| crystal | case | functional | remark | shortest F-Ta bond length between adsorbate and surface [Å] | largest C-F bond length change, adsorbed minus free molecule [Å] | largest C-H bond length change, adsorbed minus free molecule [Å] |
|---|---|---|---|---|---|---|
| CHF3 adsorbed on bare θ-TaN(0001), ending in Ta | coverage 1.12 per nm², intact | r2SCAN+rVV10 | the surface is metastable, as it has a lower form | 2.48 | 0.050 | 0.001 |